Calculated properties

compound & space group & case & method & remark & result & experiment \\
\hline
Cs$_{2}$RbFeF$_{6}$ & Fm-3m, #225 & neutral fluorine vacancy, 30 atoms/cell & r2SCAN+rVV10 & doubtful: the run may have ended in a false, metastable or unconverged electronic or spin state & largest spin moment on one atom 4.074 μB & - \\
scheelite gadolinium orthovanadate & - & - & BEEF-vdW & - & largest spin moment on one atom 6.760 μB & - \\
tetragonal MnRb3H5 & I4/mcm & - & r2SCAN+rVV10 & not the ground state & largest spin moment on one atom 3.735 μB & - \\
bismuth orthoniobate & C2/c, #15 & molybdenum substitutional on niobium, 1 out of 4 & r²SCAN & doubtful: differences from other cells or methods may come from unequal k-meshes, smearings or other settings & largest spin moment on one atom 0.544 μB & - \\
Mn$_{2}$SnS$_{6}$ & C2/m, #12 & - & r2SCAN+rVV10 & - & largest spin moment on one atom 3.161 μB & - \\
YCr$_{2}$O$_{6}$ & P-31m, #162 & (10-11) surface, 12.7 Å thick & HSE12s & - & largest spin moment on one atom 1.814 μB & - \\
InYAl$_{2}$N$_{4}$ & P3m1, #156 & neutral yttrium vacancy, biaxial ε$_{∥}$ = +3%, (0001) plane in the ordered lattice's basis, cell size 32 atoms & PBEsol+SOC & - & largest spin moment on one atom 0.506 μB; largest orbital moment on one atom, in size 0.009 μB & - \\
Li2UTe3 & C2/m & (010) surface, 6.4 Å film & HSE & - & largest spin moment on one atom 2.300 μB & - \\
Ga2GeO5 & Pnnm & V substituting for Ge, 1 in 4 & r²SCAN & doubtful: differences from other cells or methods may come from unequal k-meshes, smearings or other settings & largest spin moment on one atom 0.786 μB & - \\
DyTaO4 & P2/c & (010) surface, 10.9 Å film & HSE & not the ground state & largest spin moment on one atom 4.911 μB & - \\
ordered Ba$_{0.5}$Sr$_{0.5}$FeO$_{3}$ & P4/mmm, #123 & neutral barium vacancy, 40 atoms/cell & HSEsol & - & largest spin moment on one atom 3.614 μB & - \\
FeAg$_{3}$F$_{7}$ & Cm, #8 & - & HISS & - & largest spin moment on one atom 4.299 μB & - \\
Pd$_{9}$NiSn$_{2}$ & P4/mmm, #123 & lead substitutional on tin, 1 out of 4 & r²SCAN & doubtful & largest spin moment on one atom 1.104 μB & - \\
CaV$_{2}$O$_{5}$ & Pmmn, #59 & - & HLE17 & not the ground state & largest spin moment on one atom 1.090 μB & - \\
NiCO$_{5}$ & P1, #1 & - & r²SCAN & doubtful: the run may have ended in a false, metastable or unconverged electronic or spin state & largest spin moment on one atom 1.488 μB & - \\
InSnCrF$_{6}$ & P3, #143 & - & rev-vdW-DF2 & - & largest spin moment on one atom 2.799 μB & - \\
K$_{2}$IrO$_{4}$ & C2/m, #12 & neutral iridium vacancy, 28 atoms/cell & r²SCAN & doubtful: differences from other cells or methods may come from unequal k-meshes, smearings or other settings & largest spin moment on one atom 0.979 μB & - \\
Cu4CrSe4 & I-42m & - & HSE & - & largest spin moment on one atom 3.096 μB & - \\
Gd2Ti2O7 & Fd-3m & - & mBEEF & - & largest spin moment on one atom 6.817 μB & ordered moment 7 μB (pyrochlore, polycrystal, for Gd, 0.8 K, on the ordered three quarters of Gd spins, intermediate phase, 160Gd-enriched, polarised neutron diffraction) \\
GdSF & P4/nmm & Bi substituting for S, 1 in 8 & PBE0 & doubtful & largest spin moment on one atom 6.909 μB & - \\
cobaltous oxide & P6$_{3}$mc, #186 & (11-20) surface, 8.6 Å thick & r²SCAN & not the ground state & largest spin moment on one atom 2.624 μB & - \\
RuTlF$_{6}$ & R-3m, #166 & (11-20) surface, 11.5 Å thick & DFT-LDA & - & largest spin moment on one atom 1.924 μB & - \\
V$_{2}$MnBr$_{6}$ & C2/m, #12 & two-dimensional crystal, 1-layer & r²SCAN & not the ground state & largest spin moment on one atom 4.526 μB & - \\
Rb$_{2}$ReBr$_{6}$ & Fm-3m, #225 & (110) surface, 11.1 Å thick & HISS & not the ground state & largest spin moment on one atom 2.352 μB & - \\
MgMnF$_{4}$ & C2/c, #15 & (001) surface, 3.6 Å thick & HSE & - & largest spin moment on one atom 4.455 μB & - \\
beta-NaFeO2-type magnesium silicon nitride & - & rhenium substitutional on magnesium, x_Re = 25% & MVS & doubtful: differences from other cells or methods may come from unequal k-meshes, smearings or other settings & largest spin moment on one atom 0.670 μB & - \\
Tl$_{2}$MnGeCl$_{6}$ & R-3, #148 & - & DFT-LDA & not the ground state & largest spin moment on one atom 4.693 μB & - \\
CaMg$_{6}$VO$_{8}$ & P4/mmm, #123 & - & BLYP & - & largest spin moment on one atom 2.619 μB & - \\
MgNi$_{2}$SbO$_{6}$ & R3, #146 & - & HISS & - & largest spin moment on one atom 1.611 μB & - \\
LiCrSe$_{2}$ & R-3m, #166 & (11-20) surface, 11.0 Å thick & PBEsol+U+SOC & - & largest spin moment on one atom 3.521 μB; largest orbital moment on one atom, in size 0.019 μB & - \\
Ag$_{2}$Cu$_{3}$F$_{8}$ & C2/m, #12 & (110) surface, 15.3 Å thick & GGA-PBEsol & - & largest spin moment on one atom 0.711 μB & - \\
Ba3HfSn2O9 & P-3m1 & In substituting for Sn, 1 in 6 & vdW-DF-cx & - & largest spin moment on one atom 0.057 μB & - \\